DFT results

crystal, case, method, remark, result
"indium zinc oxide (amorphous, 1 In per 2 Zn)", "H atom (neighbours Zn at 1.66 Å (which has 4 O), In at 1.84 Å (4 O); nearest O at 2.56 and 2.67 Å) at an O vacancy holding two H (charge 0; as two H on metals; the missing O was bonded to 2 In and 1 Zn; nearest metals Zn at 1.8 Å, In at 1.9 Å, In at 2.4 Å, In at 3.1 Å and Zn at 3.6 Å)", r2SCAN meta-GGA, "such values missed their lab check, which had only other elements; a learned potential made the glass", ²H quadrupole coupling constant C_Q 0.051 MHz; EFG asymmetry parameter η 0.63
Be-substituted wurtzite ZnO (8.33% cation-site substitution), "(0001) film, -2% biaxial strain, one Zn44Be4O48 SQS, lowest-barrier unconstrained switching path found, 48 f.u.", HSE06 on r²SCAN+rVV10 geometries, not checked against measurements, ΔE_sw (switching barrier) 57.0 meV per formula unit